Calculated properties

At the PET-OMAD-S (machine-learned potential) level, W3Mo5 (C2) shows a bulk modulus of 274 GPa.
According to HSE06, Pt2CoAl3 (P4/mmm) (ε = +1.5% along [110], all other strain components zero) (remark: without LO-TO splitting) has a top optical phonon of 377 cm⁻¹.
According to PBEsol, CsRb2TlCl4 (P2/m) has a mean electron mass of 0.66 electron masses.
According to r2SCAN+D3(BJ)-ATM, MgTaPt2 (P4/mmm) has a calculated band gap of 0.00 eV.
According to vdW-DF3-opt2, TaVPt2Al2 (P-4m2) has an elastic constant C44 of 82.02 GPa, a Poisson's ratio (Hill average) of 0.320, a longitudinal speed of sound in a polycrystal of 4.971 km/s, a transverse speed of sound in a polycrystal of 2.556 km/s and an elastic Debye temperature of 327.9 K.
According to r²SCAN, MgTa2Zr (P4mm) (remark: doubtful) has a mean Fermi velocity of 2.671 10⁵ m/s and a Drude plasma energy (along c) of 2.757 eV.
At the PET-OMAD-S (machine-learned potential) level, Zr3Zn (I4/mmm) shows an energy of formation of -0.13 eV per atom.
At the MACE-MPA-0 (machine-learned potential) level, BaSrScAsO6 (F-43m) shows a volume of 12.8 Å³ per atom.
According to HSE06, CdMgZn2Te4 (I-4) (remark: doubtful: it includes the strain energy of another functional's geometry) has an energy of formation of -0.71 eV per atom.
According to PBEsol, CsKCa2As2 (P4mm) has a bulk modulus of 23 GPa.
According to RPA@r2SCAN, NaInSe2 (P-3m1) has an energy of formation of -1.00 eV per atom.
At the r²SCAN level, Ca2ZrTiN4 (P4mm) (remark: doubtful: two programs disagree under PBEsol) shows a static permittivity of 39.4.
According to r²SCAN, CdZn2SSe2 (Cm) (ε = +3% along [100], all other strain components zero) has a static permittivity of 10.1.
According to r²SCAN, KIrSe2 (P-3m1) has a hole mass (harmonic mean over directions) of 0.954 m_e.
According to AM05, Pb4S2SeTe (I-42m) (remark: doubtful: it includes the strain energy of another functional's geometry) has an energy of formation of -0.26 eV per atom.
At the MACE-MPA-0 (machine-learned potential) level, B2Sc3N5 (R3m) shows a volume of 11.1 Å³ per atom.